First-principles data

1. a-InGaZnO (In:Ga:Zn = 1:3:6), O atom (neighbours Ga at 1.86 Å (which has 4 O), Zn at 1.97 Å (5 O), Zn at 2.03 Å (4 O), Zn at 2.07 Å (4 O)), defect-free, melt-quenched sample 6, broadened by 1 eV, energy scale aligned to the experimental peak of ZnO: LAK with a full core hole on r²SCAN geometries (remark: not checked against measurements; a learned potential made the glass) peak cross-section of the O K-edge absorption (the only peak) 1.22 Mb